DFT results

amorphous-phase TiN, ISPIN = 1, neighbour if dij < ri + rj + 0.45 Å (covalent radii)
functional: r²SCAN
remark: a learned potential made the glass
average N–Ti bond length: 2.11 Å
average Ti–Ti bond length: 3.05 Å